Calculations on (10-10) cleavage of zinc oxide (P6_3mc) (wurtzite structure, cut between atomic planes 1.87 Å apart, with Zn and O outermost on both sides) with r2SCAN meta-GGA yield a traction at a rigid opening displacement of 0.15 Å of 16.3 GPa, a traction at a rigid opening displacement of 0.3 Å of 22.3 GPa, a traction at a rigid opening displacement of 0.45 Å of 23.3 GPa, a traction at a rigid opening displacement of 0.6 Å of 21.9 GPa, a traction at a rigid opening displacement of 0.8 Å of 18.6 GPa and a traction at a rigid opening displacement of 1.05 Å of 13.7 GPa.
Calculations on (100) cleavage of copper (Fm-3m) (cut between atomic planes 1.79 Å apart) with r2SCAN meta-GGA yield a traction at a rigid opening displacement of 1.4 Å of 12.9 GPa, a traction at a rigid opening displacement of 1.9 Å of 7.06 GPa, a traction at a rigid opening displacement of 2.6 Å of 2.86 GPa and a traction at a rigid opening displacement of 3.6 Å of 0.67 GPa.